Calculated properties

LAK on r²SCAN geometries run on a-InGaZnO₄, O atom (bonded to 2 In and 2 Zn; 3.04 Å from the defect) at an O vacancy holding one H (charge +1; as H on metal; the missing O was bonded to 1 In and 2 Ga; nearest metals Ga at 1.9 Å, Ga at 2.1 Å, In at 2.3 Å, Zn at 2.8 Å and Zn at 3.1 Å) (remark: such values missed their lab check; a learned potential made the glass; includes a lasting rearrangement of the glass) finished: quadrupole coupling C_Q of ¹⁷O = 1.45 MHz
r²SCAN run on a-In–Ga–Zn–O with cation ratio In:Ga:Zn = 10:1:1, O atom (bonded to 4 In; 2.93 Å from the defect) at an O vacancy holding one H (charge +1; as H on metal; the missing O was bonded to 4 In; nearest metals In at 2.2 Å, In at 2.2 Å, In at 2.3 Å, In at 2.3 Å and In at 3.4 Å) (remark: such values missed their lab check; a learned potential made the glass) finished: quadrupole coupling C_Q of ¹⁷O = 1.17 MHz, field-gradient asymmetry η = 0.44
r²SCAN run on Ga-Zn-O in the amorphous phase (Ga:Zn at. ratio 1:5), O atom (bonded to 2 Ga and 1 Zn; 2.91 Å from the defect) at an O vacancy (charge 0; the missing O was bonded to 2 Ga and 1 Zn; nearest metals Ga at 1.4 Å, Ga at 1.6 Å, Zn at 1.7 Å, Zn at 3.3 Å and Zn at 3.4 Å) (remark: such values missed their lab check; a learned potential made the glass) finished: quadrupole coupling C_Q of ¹⁷O = 5.49 MHz, field-gradient asymmetry η = 0.56
r²SCAN run on a-In₂O₃, O atom (bonded to 3 In; 2.47 Å from the defect) at interstitial H (charge -1; as H on metal; nearest metals In at 2.0 Å, In at 2.0 Å, In at 2.6 Å, In at 2.8 Å and In at 3.4 Å) (remark: such values missed their lab check; a learned potential made the glass; usually not the lowest form at this charge) finished: quadrupole coupling C_Q of ¹⁷O = 3.64 MHz, field-gradient asymmetry η = 0.88
HSE06 on r²SCAN geometries run on a-In–Ga–Zn–O with cation ratio In:Ga:Zn = 1:3:2, O atom (of a hydroxyl; neighbours Zn at 2.04 Å (which has 4 O), In at 2.19 Å (6 O), In at 2.33 Å (5 O); H at 0.986 Å; 0.99 Å from the defect) at interstitial H (charge -1; as a hydroxyl; nearest metals Zn at 2.5 Å, In at 2.7 Å, Ga at 2.8 Å, In at 2.8 Å and In at 3.0 Å) (remark: such values missed their lab check; a learned potential made the glass; metals trap two of the electrons, and in HSE06 such forms are almost never as stable as charge +1; includes a lasting rearrangement of the glass) finished: quadrupole coupling C_Q of ¹⁷O = -5.52 MHz, field-gradient asymmetry η = 0.16
r²SCAN run on a-In–Ga–Zn–O with cation ratio In:Ga:Zn = 1:3:6, O atom (bonded to 2 Ga and 1 Zn; to 1 In, 2 Ga and 1 Zn without the defect; 3.60 Å from the defect) at interstitial H (charge +1; as a hydroxyl; nearest metals Ga at 2.3 Å, Zn at 2.5 Å, In at 2.6 Å, In at 2.9 Å and Ga at 2.9 Å) (remark: such values missed their lab check; a learned potential made the glass) finished: quadrupole coupling C_Q of ¹⁷O = 4.46 MHz, field-gradient asymmetry η = 0.11
LAK on r²SCAN geometries run on a-In–Ga–Zn–O with cation ratio In:Ga:Zn = 4:1:1, O atom (bonded to 3 In and 1 Zn at 1.95 to 2.25 Å), defect-free, quenched sample 1 (remark: such values missed their lab check; a learned potential made the glass) finished: quadrupole coupling C_Q of ¹⁷O = -1.77 MHz
r²SCAN run on a-In–Ga–Zn–O with cation ratio In:Ga:Zn = 3:1:1, O atom (bonded to 3 In and 1 Ga; 3.12 Å from the defect) at interstitial H (charge +1; as a hydroxyl; nearest metals In at 2.6 Å, In at 2.6 Å, In at 2.8 Å, In at 2.9 Å and In at 3.1 Å) (remark: such values missed their lab check; a learned potential made the glass) finished: quadrupole coupling C_Q of ¹⁷O = -3.11 MHz, field-gradient asymmetry η = 0.56
HSE06 on r²SCAN geometries run on a-In–Ga–Zn–O with cation ratio In:Ga:Zn = 4:2:3, O atom (bonded to 2 In and 2 Zn at 2.02 to 2.14 Å), defect-free, quenched sample 6 (remark: such values missed their lab check; a learned potential made the glass) finished: quadrupole coupling C_Q of ¹⁷O = -2.94 MHz
LAK on r²SCAN geometries run on amorphous In-Ga-Zn oxide (In:Ga:Zn = 2:1:2), O atom (bonded to 2 In and 2 Zn; 3.01 Å from the defect) at an O vacancy holding one H (charge -1; as H on metal; the missing O was bonded to 1 In, 1 Ga and 1 Zn; nearest metals Ga at 1.8 Å, Zn at 2.0 Å, In at 2.5 Å, Zn at 3.0 Å and Zn at 3.3 Å) (remark: such values missed their lab check; a learned potential made the glass; it may ionize in a larger cell; metals trap two of the electrons, and in HSE06 such forms are almost never as stable as charge +1; includes a lasting rearrangement of the glass; the sign means little, as η is near 1) finished: quadrupole coupling C_Q of ¹⁷O = -1.44 MHz
r²SCAN run on In-Ga-O in the amorphous phase (In:Ga at. ratio 1:1), O atom (bonded to 4 In at 2.17 to 2.31 Å), defect-free, quenched sample 4 (remark: such values missed their lab check; a learned potential made the glass) finished: quadrupole coupling C_Q of ¹⁷O = -1.72 MHz, field-gradient asymmetry η = 0.80
LAK on r²SCAN geometries run on a-In–Ga–Zn–O with cation ratio In:Ga:Zn = 5:1:6, O atom (bonded to 2 In and 2 Zn; 3.49 Å from the defect) at an O vacancy (charge 0; the missing O was bonded to 3 In and 1 Zn; nearest metals In at 1.5 Å, Zn at 1.8 Å, In at 2.3 Å, In at 2.9 Å and Zn at 3.3 Å) (remark: such values missed their lab check; a learned potential made the glass) finished: quadrupole coupling C_Q of ¹⁷O = 2.69 MHz
LAK on r²SCAN geometries run on In-Zn-O in the amorphous phase (In:Zn at. ratio 1:3), O atom (bonded to 1 In and 3 Zn; 2.70 Å from the defect) at interstitial H (charge -1; as a hydroxyl; nearest metals In at 2.3 Å, Zn at 2.4 Å, Zn at 2.6 Å, In at 2.7 Å and Zn at 2.7 Å) (remark: such values missed their lab check; a learned potential made the glass; it may ionize in a larger cell; metals trap two of the electrons, and in HSE06 such forms are almost never as stable as charge +1) finished: quadrupole coupling C_Q of ¹⁷O = -1.63 MHz